formula; symmetry; system; method; ionization potential [eV]; experiment
wurtzite CuI; P63mc; (10-10) face, 3.7 Å slab; PBE+D3; 4.47; CuI (F-43m): ionisation energy = 6 eV (photoemission threshold)
InGaAlAs3; P3m1; (11-20) surface, 6.2 Å film; PBE+D3(BJ); 4.97; -
NaCl; -; (001) face, 14.0 Å slab; vdW-DF-cx; 6.44; NaCl (Fm-3m): ionisation energy = 8.54 eV (photoelectric threshold)
Al4GaPAs4; R3m; (11-20) face, 4.0 Å slab; PBEsol0; 6.48; -